1. Si0.5Ge0.5(100)-(2×1), with one Cl on each dimer atom, one impact of a neutral 5 eV H atom, incident along the normal, on a line that passes 0.53 Å from Cl 2.0 Å above the top and 1.22 Å from Ge at the top, slab at 0 K, depths below the host's highest atom, negative above it: r²SCAN molecular dynamics (remark: one trajectory, not a mean) gain in potential energy (at 0.3 fs) -0.02 eV, gain in potential energy (at 2.3 fs) 0.00 eV, gain in potential energy (at 4.4 fs) 0.08 eV, gain in potential energy (at 6.4 fs) 0.89 eV, gain in potential energy (at 7.5 fs) 3.41 eV, gain in potential energy (at 9.3 fs) 0.37 eV
2. zinc-blende AlAs in F-43m, C on As's site next to interstitial H, charge 0, C3v symmetry, local vibrational mode: the 4th highest of 9: r2SCAN share of the mode's kinetic energy (on the defect's C) 0.54, share of the mode's kinetic energy (on an Al 2.02 Å from the defect's C, the highest in share of 3 such) 0.13, share of the mode's kinetic energy (on an Al 2.02 Å from the defect's C, the 2nd highest in share of 3 such) 0.13, share of the mode's kinetic energy (on an Al 2.02 Å from the defect's C, the 3rd highest in share of 3 such) 0.12, share of the mode's kinetic energy (on the defect's H) 0.04, angle of the motion from a ⟨111⟩ direction (for the defect's C) 0 degrees
3. bare (110)-oriented molybdenum surface, ordered monolayer of the phosphonic acid C7H9O3P (R-PO(OH)2 → RPO3H* + ½ H2, R = benzyl), 4.77 × 10¹⁴ molecules/cm², 2 per cell: rev-vdW-DF2 (remark: not checked against measurements) reaction energy per molecule (from the uncoated surface and the gas, negative if favourable) -2.99 eV, reaction energy per area (from the uncoated surface and the gas, negative if favourable) -14.3 eV/nm², work function of the uncoated surface 4.83 eV
4. InGaZnO4 in P2/m, N on O's site next to Sn on Ga's site, with its cations ordered, on the O site with 2 Ga + 2 Zn neighbours at a mean 2.03 Å, net spin 1 μB at charge +3 and 0 μB at charge +2: HSE06 + one-dimensional multiphonon theory (remark: one charge is never the lowest (negative U); the pair isn't bound at some charges; other routes probably dominate; such values missed their lab check badly, and real capture can be far faster) direct multiphonon capture cross-section at 300 K (electron capture at charge +3) 3e-16 cm², direct multiphonon capture cross-section at 150 K (electron capture at charge +3) 1e-16 cm², direct multiphonon capture cross-section at 450 K (electron capture at charge +3) 6.8e-16 cm², direct multiphonon capture coefficient at 300 K (electron capture at charge +3) 7e-09 cm³/s, activation energy of the capture cross-section near 300 K (electron capture at charge +3) 0.05 eV
5. vacant N site near the junction of Si3N4 with the (111) surface of Si, layer: amorphous Si3N4, distance from interface 1: 3.2 Å, bonded atoms: 3 Si: HSE06 (remark: one site in one model; this method missed its lab check) effective correlation energy U (charge 0) 0.61 eV
6. cubic AlRh in Pm-3m, cubic, Ca diffusing by the vacancy mechanism, substituting for Rh, as a complex with a vacant Rh site: r2SCAN (remark: not checked against measurements; may not be converged with the cell's size) solute-vacancy binding energy (positive if they attract) 0.27 eV
7. cubic Al2Pt in Fm-3m, cubic, V_Al–Ar complex, Ar coordinated by 4 Pt and 6 Al, vacancy formation energy included, Ar referenced to Ar gas and removed Al to elemental Al: r2SCAN (remark: not checked against measurements) solution energy (without zero-point energy) 5.99 eV, solution energy (with zero-point energy) 6.02 eV
8. product complex (PC) for the ligand exchange Rh(C2H5)Cl2(g) + Zn(C2H5)2(g) → Rh(C2H5)2Cl(g) + Zn(C2H5)Cl(g), spin-zero state: ωB97M-V//ωB97X-D3(BJ) (remark: not checked against measurements; a ground state's spin is unsure) enthalpy at 298 K relative to the separated reactants -247.8 kJ/mol
9. bare (111)-oriented aluminum surface, ordered monolayer of the phosphonic acid C8H19O3P (R-PO(OH)2 → RPO3H* + ½ H2, R = octyl), 3.63 × 10¹⁴ molecules/cm², 1 per cell: rev-vdW-DF2 (remark: this kind of calculation missed its lab check) monolayer thickness (from the uncoated surface's top atom to the molecules', not counting H) 9.5 Å
10. reaction Ti(N(CH3)2)2Cl2* + Si* → Ti(N(CH3)2)2Cl* + SiCl* on Si-terminated C49-TiSi2(021) (axes a < c < b): rev-vdW-DF2 (remark: this method missed its lab check) activation barrier from the separately adsorbed reactants 0.52 eV
11. Pt(NO3)(H2O)3+ + NO3- = Pt(NO3)2(H2O)2 + H2O (aqueous), ligand, in any protonation state: nitrate: r²SCAN-D4/SMD//B3LYP-D4 with no outer waters (remark: the same calculation in ωB97M-V/SMD missed its lab check; the method's mean absolute error on like measurements is 10.1 log units) log10 of the binding constant at 25 °C 5.2
12. Ge(100)-(2×1) with one OH and one H per dimer, all OH on the same side of the dimer row, reaction O-H* + SiH2Cl2 → O-SiH2Cl* + HCl (first ligand exchange), 1.28 nm² simulation cell: transition-state theory on rev-vdW-DF2//r²SCAN+rVV10 (remark: r2SCAN+rVV10 missed its lab check on barriers) log10 of the rate of crossing the barrier in s⁻¹ (from the gas at 1 Torr, per free site, 100 °C) 3.2, log10 of the rate of crossing the barrier in s⁻¹ (from the gas at 1 Torr, per free site, 200 °C) 2.6, log10 of the rate of crossing the barrier in s⁻¹ (from the gas at 1 Torr, per free site, 300 °C) 2.3, log10 of the rate of crossing the barrier in s⁻¹ (from the gas at 1 Torr, per free site, 400 °C) 2.1, log10 of the rate constant of crossing the barrier in s⁻¹ (from the adsorbed state, 100 °C) 9.4, log10 of the rate constant of crossing the barrier in s⁻¹ (from the adsorbed state, 200 °C) 10.1
13. polar orthorhombic (Pca21) Hf0.25Zr0.75O2 with Si on 3.12% of the cation sites, stress-free, one quasi-random Zr24Hf7SiO64 cell, uniform polarization reversal with oxygen crossing the cation planes, through Pbcm: LDA (remark: not checked against measurements) switching barrier 145.8 meV per formula unit, energy of the reversed state relative to the start, with the dopants left in place -0.1 meV per formula unit, spontaneous polarization (half the charge switched along c) 71.7 μC/cm²
14. N on O's site with added H near the interface of amorphous Al2O3 on amorphous InGaZnO4, 2.7 Å into the amorphous Al2O3 from interface 1: HSE06 (remark: one site in one model; a metastable level; the glass itself may hold the carrier; this method missed its lab check) transition level above valence band of amorphous InGaZnO4 (+1/0) 0.97 eV
15. α-cristobalite SiO2(101) with 4.9 single silanols per nm², band of the bend of CH bonded to two C and Ru (mixed with the C-C stretch of CH bonded to two C and Ru; the highest in wavenumber of 6 such; 2 modes per cell) at the reacting site before the step O-Ru(C5H5)(CO)2* + H2O → O-Ru(OH)(CO)2* + CpH (earlier: RuCpEt(CO)2 binds at O-H and loses Et as C2H6), 1.6 nm² cell: r²SCAN+rVV10 share of the named motion in the band 59 %
16. an O vacancy with added NH near the interface of Al2O3 on GaN(0001), 0.8 Å into the amorphous Al2O3 from interface 1, the Ga face, (0001), of GaN against Al2O3: HISS (remark: one site in one model; a lower structure may be missing; not checked against measurements) binding energy (positive if bound) relative to a free NH radical (Fermi level at the VBM of GaN) 1.45 eV, binding energy (positive if bound) relative to a free NH radical (Fermi level at mid-gap of GaN) 5.44 eV
17. HfO2 (polar orthorhombic Pca2₁) doped with Gd on 6.25% of the cation sublattice and charge-balanced by vacancies on 1.56% of O sites, (001)-oriented film at +3% biaxial strain, single Hf30Gd2O63 special quasirandom structure, lowest unconstrained polarization-switching path found for 32 formula units: HSE06 on r²SCAN+rVV10 geometries (remark: not checked against measurements; the path passes a structure below both polar states; its saddle is one of uniform reversal) switching barrier 19.0 meV per formula unit
18. ZrSiO4 in I41/amd, C migration by the interstitial mechanism, path: the lowest for long-range travel along one line, charge -2: HSE06 (remark: a rival form or path lies close; not checked against measurements) migration volume (positive if pressure raises the barrier) -8.9 Å³, slope of the migration barrier with tensile biaxial strain in the (001) plane 268 meV/%, slope of the migration barrier with tensile strain under uniaxial stress along [100] (minimum over orientations) 65 meV/%, slope of the migration barrier with tensile strain under uniaxial stress along [100] (maximum over orientations) 191 meV/%
19. aqueous cleavage of the Ge-Ge bond of GeH2-Ge on an edge of a ten-atom cage cut from germanium and capped with H, as on a (100) face (a cluster model of germanium) by HF2⁻, 1 M etchant, +3 explicit H2O, direct reaction, no adduct formed: r²SCAN-D4/SMD//B3LYP-D4 (remark: this method missed its lab check; rough, as its top isn't a saddle; ωB97M-V's barriers for Ge and SiGe are far above those from measured etch rates) Gibbs energy barrier at 25 °C (largest rise from the reactants or any minimum reached first) 138.5 kJ/mol, log10 of the Eyring rate per bond in s⁻¹ (25 °C, 1 mol/L of etchant) -11.5
20. Cl/Si(111) (1 ML, one Cl on each top Si), O atom (in H2O, which has no bond to the surface; bonded to 2 H) of reacted H2O2 (split into H2O (with no bond to the surface) and O (on Si)), coverage = 0.87/nm2: r²SCAN on r²SCAN+rVV10 geometries (remark: other products may be lower) Bader charge of O (ground state) -1.22 e, Bader charge of O (with the core hole, counting its charge) -0.73 e, adsorbate's gain of Bader electrons with the core hole (which overstates the charge transfer) 0.07
21. single bismuth atom supported on bare α-Al2O3(0001): rev-vdW-DF2 (remark: the same calculation in r2SCAN+rVV10 missed its lab check on barriers) hopping diffusion barrier in the easiest direction 0.380 eV
22. oxygen-vacancy–hydrogen complex near the interface of an amorphous HfO2 film on amorphous InGaZn4O7, 1.8 Å into the a-HfO2 from interface 1: r2SCAN (remark: one site in one model; one charge is only metastable; the passivant doesn't stay bonded at the defect; the defect moves or rebonds away from this site; includes a wider rearrangement of the stack; the same calculation in HSE06 missed its lab check) transition level above valence band of amorphous InGaZn4O7 (+3/+2) 4.47 eV
23. gaseous B(vinyl), name: vinylboron: binary-encounter-Bethe (BEB) theory on G0W0 levels//ωB97X-D3(BJ) (remark: not checked against measurements) electron-impact ionization rate coefficient (Maxwellian electrons, kT = 2 eV) 3.4e-16 m³/s, electron-impact ionization rate coefficient (Maxwellian electrons, kT = 3 eV) 2.2e-15 m³/s, electron-impact ionization rate coefficient (Maxwellian electrons, kT = 5 eV) 1.2e-14 m³/s, electron-impact ionization rate coefficient (Maxwellian electrons, kT = 10 eV) 5.6e-14 m³/s
24. an extra Co atom in amorphous SiO2 of low density, charge +1, Fermi level at mid-gap, mean over cells' lowest sites: r2SCAN (remark: not checked against measurements; the glass is a bond-switching model) solution energy (against bulk Co) 2.65 eV, solution energy (against a free Co atom) -1.97 eV
25. 4H-CSi, vanadium-on-Si substitution neighboring a Be-on-Si substitution, 4H polytype, charge -2, spin 1/2, on the hexagonal site of Si and the quasi-cubic site of Si, about Cs symmetry, nucleus: Si with 4 C at 1.87 to 1.91 Å, 3.21 Å from the atom with the most spin, mean of 2 alike: r²SCAN on HSE06 geometries (remark: the isotropic part lacks core polarization) isotropic ²⁹Si hyperfine coupling a -30.2 MHz, axial ²⁹Si hyperfine coupling b (A∥ = a + 2b) -1.51 MHz
26. a-InGaZnO (In:Ga:Zn = 2:1:2), Zn atom (bonded to 4 O; 2.91 Å from the defect) at an O vacancy with one H 2.2 Å away (charge -1; as H on metal; the missing O was bonded to 2 In and 1 Zn; the metals nearest to the vacant site are Zn at 1.7 Å, In at 2.0 Å, In at 2.4 Å, Zn at 2.9 Å and Ga at 3.5 Å): LAK on r²SCAN geometries (remark: such values missed their lab check; a learned potential made the glass; metals trap two of the electrons, and in HSE06 such forms are almost never as stable as charge +1; the sign means little, as η is near 1) quadrupole coupling C_Q of ⁶⁷Zn -14.4 MHz
27. interstitial H in amorphous In-Nb oxide (In:Nb = 5:1), Fermi level at the conduction band minimum, against ½H2: HSE06 (remark: a learned potential made the glass; not checked against measurements; single trapped electrons weren't searched, and may be lower in hybrids; some of its traps are shallow in r2SCAN, and may ionise in a larger cell) standard deviation over sites of the formation energy (charge -1) 0.38 eV
28. dimethylaminosilane on a clean nickel (100) surface, coverage 1.04 per nm², reacted: split into SiC2H6N (on Ni) and 3 × H (on Ni), 3 Si-H bonds opened: rev-vdW-DF2 shortest bond from adsorbate Si to surface Ni 2.23 Å
29. substitutional Ti on the Al sublattice at the L12 Al3Sc Σ11[1-10](113) STGB, preferred segregation site, areal solute density 1/1.11 nm⁻²: r2SCAN shortest Ti-Al distance from the solute 2.90 Å, shortest Ti-Sc distance from the solute 2.93 Å, Bader charge of the Ti solute 0.60 e, Hirshfeld magnetic moment of the Ti solute 1.34 μB, Voronoi volume of the Ti solute 18.3 Å³
30. monoclinic HfO2 in P21/c, Sn on Hf's site next to interstitial Li, charge 0, spin 1/2, about C1 symmetry, nucleus: Hf with 7 O at 2.03 to 2.27 Å, 3.94 Å from the atom with the most spin: r²SCAN on HSE06 geometries (remark: this charge is never the stable one; the isotropic part lacks core polarization) isotropic ¹⁷⁷Hf hyperfine coupling a 8.85 MHz, axial ¹⁷⁷Hf hyperfine coupling b (A∥ = a + 2b) 0.70 MHz
31. ordered Hf0.5Zr0.5O2 in Pc, monoclinic, C-on-O substitution neighboring a C-on-O substitution (C_O–C_O), polar orthorhombic phase, Hf and Zr in alternate (001) planes, charge +1, spin 1/2, on the O site with 2 Hf and 2 Zr at a mean 2.19 Å and the O site with 2 Hf and 2 Zr at a mean 2.19 Å, about C1 symmetry, nucleus: Zr with 5 O at 2.04 to 2.25 Å and 2 C at 2.24 to 2.27 Å, 2.24 Å from the atom with the most spin: HSE06 (remark: hardly checked against measurements for such a metal; this charge is never the stable one; much of the isotropic part may be the PAW potential's error; the isotropic part is numerically unsure by about 3 MHz; the orbital term is left out, and may be large; the isotropic part lacks core polarization) principal ⁹¹Zr hyperfine value (smallest in size) 11.6 MHz, principal ⁹¹Zr hyperfine value (middle in size) 34.6 MHz, principal ⁹¹Zr hyperfine value (largest in size) 47.6 MHz
32. amorphous In-Zn-O with In:Zn = 2:1, Zn atom (bonded to 4 O; to 5 O without the defect; 2.96 Å from the defect) at interstitial H (charge -1; as H on metal; nearest metals In at 2.0 Å, In at 2.1 Å, In at 2.8 Å, In at 3.0 Å and Zn at 3.0 Å): LAK on r²SCAN geometries (remark: such values missed their lab check; a learned potential made the glass; usually not the lowest form at this charge; includes a lasting rearrangement of the glass) quadrupole coupling C_Q of ⁶⁷Zn -36.9 MHz